DFT results

PBEsol gives a (11-20)-oriented 2H-GaAs surface (film 12.0 angstroms in thickness) a theoretical direct band gap of 1.163 eV. When bulk GaAs (zincblende, F-43m) is measured, the band gap is 1.43 eV.